Simulation summary

[SevenNet-l3i5 (machine-learned potential)] CrB-type YGe (Cmcm): heat of formation = -0.91 eV per atom
[SevenNet-l3i5 (machine-learned potential)] HfPtS2Te2 (Pm) (remark: doubtful: it includes the strain energy of another functional's geometry): heat of formation = -0.71 eV per atom
[PET-OMat-S (machine-learned potential)] awaruite (Ni3Fe): heat of formation = -0.09 eV per atom
[GGA-PBEsol] bixbyite In2O3: heat of formation = -1.65 eV per atom; vs observed: formation enthalpy -925.79 kJ/mol (cubic, 298.15 K)
[PET-MAD-S 1.6+D3(BJ) (machine-learned potential)] GaAlTe2 (P3m1), sheet, 1 layer: heat of formation = -0.39 eV per atom
[PW91] SnGeSb2Te2Se3 (Cm) (remark: doubtful: it includes the strain energy of another functional's geometry): heat of formation = -0.20 eV per atom
[LDA] BiSbSeTe2 (R3m), free-standing 2D crystal, 1 layer (remark: doubtful: it includes the strain energy of another functional's geometry): heat of formation = -0.18 eV per atom
[PET-MAD-S 1.6+D3(BJ) (machine-learned potential)] SrCaF4 (P4/mmm): heat of formation = -4.30 eV per atom
[GGA-PBEsol] Co2AlO4 spinel: heat of formation = -1.60 eV per atom
[GGA-PBE] Au2CuSn3 (P-3m1): heat of formation = -0.15 eV per atom
[optB86b-vdW] GeBiSbTe4 (R3m), free-standing 2D crystal, 1 layer (remark: doubtful: it includes the strain energy of another functional's geometry): heat of formation = -0.08 eV per atom
[PET-OMat-S (machine-learned potential)] Ti5VN6 (C2/m): heat of formation = -1.66 eV per atom